DFT results

compound, symmetry, case, functional, remark, result
BaMn6Ni3P5, #194, -, DFT (PBE), -, mean atomic volume 14 A^3/atom
FePtNi6, #225, under biaxial strain of +1% in the (111) plane, DFT (PBE), -, mean atomic volume 12 A^3/atom
PtCo7Ge7Si, #8, under biaxial strain of -2% in the (010) plane, RPBE, doubtful, density of electronic states g(E) within roughly 0.4 eV on either side of the Fermi level 0.592 states/eV per atom
BaAg2Pb, #166, -, DFT (PBE), doubtful: it includes the strain energy of another functional's geometry, E_form -0.2 eV atom⁻¹